Task: estimate the r2SCAN result for a (100) film of YNiSiN (about 7 Å thick (on the ordered crystal's own axes), with Fe for the outermost Ni).
Answer: magnetic moment per atom 0.25 Bohr magnetons per atom

Q: What does HSE06 give for Sb-site Si (site 2 of 3) in ordered InAs0.4Sb0.6 (space group Cm, no. 8) (1 out of 9)?
A: The calculated energy gap between occupied and unoccupied states is 0.000 eV.

Task: estimate the HSE06 result for Ga13CN (space group R3m).
Answer: polycrystalline shear modulus in the Voigt-Reuss-Hill approximation 45.08 GPa, Young's modulus (Voigt–Reuss–Hill average) 112.7 GPa, maximum phonon frequency at Γ (simulation cell) 716.4 cm^-1, Poisson's ratio νH in the Hill approximation 0.250, isotropic aggregate VP 5.047 km/s and speed of sound (shear waves, polycrystal) 2.913 km/s

Q: What does r2SCAN give for La4CoTe2 (space group I4/mmm)?
A: The electronic DOS in a window of about ±0.2 eV centered on the Fermi energy is 0.728 states/eV per atom.

Task: estimate the PBEsol result for Ti2V3Si4 (space group P21/c, no. 14).
Answer: θD from the mean sound velocity 682.7 K

Q: What does HSE06 give for CdTe (cadmium telluride) (space group Pbca, no. 61)?
A: The calculated Eg^dir is 1.636 eV.
Experiment gives CdTe (sphalerite, F-43m) a band gap of 1.5 eV (at Γ).

Q: What does HSE06 give for Al3PAs2 (space group I-4m2, no. 119)?
A: The calculated largest energy gap near the Fermi level is 2.124 eV and the calculated energy gap between occupied and unoccupied states is 2.124 eV.

Q: What does PET-OMat-S (machine-learned potential) give for Rh2CoNi5Ag4 (space group P1, no. 1)?
A: The K0 is 145 GPa.

Task: estimate the PET-OMat-S (machine-learned potential) result for TaNb3C2 (space group Pmc21).
Answer: average volume per atom 14.2 Å^3/atom

Task: estimate the r2SCAN result for the (0001) surface of ScPt2Zn2Ga2 (space group R-3m, no. 166) (20.7 Å thick layer).
Answer: E_vac − EF 4.04 eV

Task: estimate the r²SCAN+rVV10 result for HfNi6Zn (space group P-6m2, no. 187).
Answer: electronic DOS in a window of about ±0.4 eV centered on the Fermi energy 0.821 states/eV per atom, spin polarization near EF -31.35 % and highest spin moment of any atom 0.201 μB

Task: estimate the MVS result for HfZr4PtS12 (space group C2/m).
Answer: hole effective mass mh* harmonically averaged over directions 0.956 m0

Task: estimate the rev-vdW-DF2 result for Sr2CaYMg8Pt4 (space group Cm) (remark: doubtful: it includes the strain energy of another functional's geometry).
Answer: mixing energy relative to SrCaMg4Pt2 and SrYMg4Pt2 in the Amm2 structure 0.191 meV per atom

Q: What does PBEsol give for the (110) surface of Co4NiIn5 (space group P4/mmm, no. 123) (6.5 Å thick layer)?
A: The magnetic moment per atom is 0.20 Bohr magnetons per atom.

Q: What does PBEsol give for Bi-site Hf in Ca2BiSbO6 (space group R3, no. 146) (1 out of 4)?
A: The calculated largest energy gap near the Fermi level is 2.034 eV and the calculated energy gap between occupied and unoccupied states is 0.000 eV.

Task: estimate the HSE06 result for Ag2CdGeTeS3 (space group P1, no. 1).
Answer: mixing energy relative to Ag2CdGeTe4 and Ag2CdGeS4 in the I-4 structure 21.02 meV per atom

Task: estimate the HSEsol+SOC result for In-site Ga (site 1 of 4) in a sheet of ordered InSe0.75S0.25 (6.25% Ga doping).
Answer: calculated largest energy gap near the Fermi level 2.239 eV and calculated energy gap between occupied and unoccupied states 2.239 eV

Task: estimate the PBEsol result for BaSr5Ti4O14 (space group Cmmm, no. 65).
Answer: mixing energy relative to Sr3Ti2O7 and Ba3Ti2O7 in the I4/mmm structure 1.688 meV per atom and hole effective mass mh* harmonically averaged over directions 1.287 m0

Task: estimate the r²SCAN+rVV10 result for the (101) surface of Cr2CoB2 (space group P4/mbm, no. 127) (9.1 Å thick layer).
Answer: E_vac − EF 4.20 eV

Task: estimate the r²SCAN+D3(BJ) result for Na5InS4 (space group P21/m).
Answer: average volume per atom 22.4 Å^3/atom

Q: What does r2SCAN give for the (110) surface of Fe8Si (space group I4/mmm, no. 139) (10.3 Å thick layer)?
A: The electronic DOS in a window of about ±0.2 eV centered on the Fermi energy is 0.703 states/eV per atom, the spin polarization near EF is -51.96 % and the highest spin moment of any atom is 2.878 μB.

Task: estimate the MACE-MPA-0 (machine-learned potential) result for Se-site Si in B4 magnesium selenide (1 out of 36).
Answer: substitution energy E_sub 4.56 eV

Q: What does r2SCAN give for the (110) surface of anatase hafnium oxide (7.0 Å thick layer)?
A: The electron affinity is 2.20 eV.
When HfO2 (phase not stated) is measured, the electron affinity is 2.5 eV.

Task: estimate the LDA result for a neutral Ag vacancy defect (site 3 of 6) in Ag15In4Bi (space group P4/mmm, no. 123) (40-atom host supercell, chemical potentials taken from the elemental phases) (remark: doubtful: it includes the strain energy of another functional's geometry).
Answer: E_f 0.90 eV

Task: estimate the r²SCAN+SOC result for Te-site Br (site 3 of 3) in a sheet of HfZr2Se3Te3 (1 out of 9).
Answer: E_vac − EF 4.86 eV

Q: What does HSE06 give for Ca4GeSe5 (space group I4, no. 79)?
A: The cell parameter a is 9.338 Å, the length of lattice vector c is 5.923 Å, the density ρ is 4.037 g/cc, the mean NN distance is 2.854 Å and the avg. distance from Se to its 6 NNs is 2.958 Å.

Task: estimate the r2SCAN result for the (100) surface of WPd2 (space group Immm, no. 71) (5.5 Å thick layer).
Answer: calculated Eg 0.00 eV

Task: estimate the MACE-MPA-0 (machine-learned potential) result for ScHf3C2S2 (space group P3m1, no. 156).
Answer: polycrystalline shear modulus in the Voigt-Reuss-Hill approximation 109.8 GPa, Young's modulus (Voigt–Reuss–Hill average) 268.9 GPa, elastic constant C11 334.2 GPa, elastic constant C12 100.5 GPa, elastic constant C13 80.76 GPa and elastic constant C33 278.4 GPa

Q: What does r2SCAN give for the (110) surface of ScRh4 (space group I4/m, no. 87) (8.6 Å thick layer)?
A: The electronic DOS in a window of about ±0.2 eV centered on the Fermi energy is 1.476 states/eV per atom.

Task: estimate the SG4 result for the (110) surface of Pt4Au5 (space group I4/mmm) (6.0 Å film).
Answer: E_vac − EF 5.56 eV

Q: What does HISS give for the (100) surface of Co3Ag2Cu2 (space group I4mm, no. 107) (5.3 Å thick layer)?
A: The magnetic moment per atom is 0.83 Bohr magnetons per atom.

Q: What does PBEsol+DMFT give for TiNbCo6 (space group Fm-3m)?
A: The largest persistent d-electron local moment in the paramagnet is 0.271 μB and the maximum equal-time d-shell moment is 1.731 μB.